Computed values

| Compound | Symmetry | Case | Theory | Remark | Result |
|---|---|---|---|---|---|
| LuAg2FeO4 | C2/m | - | WC | - | net moment 0.6 μB/atom |
| TaNb2AsO10 | Pm | at 2.5 GPa | RPBE | doubtful | hole mass (harmonic mean over directions) 6.512 m_e |
| TiNbO4 | I-4m2 | +4.5% uniaxial strain along [001] | AM05 | - | density of states within about 0.2 eV of the Fermi level 0.627 states/eV per atom; spin polarisation near the Fermi level 67.54 %; largest spin moment on one atom 0.435 μB |
| tetragonal germanium dioxide | - | -0.5% biaxial strain in the (001) plane | PBE+D3(BJ)-ATM | - | hole mass (harmonic mean over directions) 1.319 m_e; energy relative to the unstrained cell 0.463 meV/atom; mean in-plane stress, positive in tension -1.727 GPa |
| B3AsSb2 | P3m1 | - | PET-OMAD-S (machine-learned potential) | - | elastic constant C44 70.75 GPa; Poisson's ratio (Hill average) 0.215; Vickers hardness (empirical estimate) 12.02 GPa; longitudinal speed of sound in a polycrystal 6.084 km/s; transverse speed of sound in a polycrystal 3.665 km/s; elastic Debye temperature 475.0 K |
| Si3GeSn2 | Imm2 | - | GFN1-xTB (tight binding) | - | volume 25 Å³/atom |
| In2SbBi | P4mm | at 6 GPa | vdW-DF2 | without LO-TO splitting | top optical phonon 122 cm-1 |
| SnGeHf2O8 | Cmm2 | - | PBEsol | - | theoretical band gap 2.1 eV |